## Ta2MoN3 [P-6m2], P incorporated on the N sublattice (next to 6 Ta), 1 in 12
r²SCAN+rVV10+SOC results
substitution energy: 3.27 eV

## YTe2, slab cut parallel to the (100) plane, about 11 Å thick, with S for the outermost Te
HSEsol results
remark: doubtful
DOS within ~0.2 eV of E_F: 0.182 states/eV per atom

## Cu3ScAl2SiSe8 [P-4]
DFT-HSE06 results
remark: doubtful: it includes the strain energy of another functional's geometry
formation energy referenced to the P-4 phases of Cu3Sc3SiSe8 and Cu3Al3SiSe8: 6.173 meV/atom

## Al5NP4 [I-4]
TASK results
calculated energy gap: 2.31 eV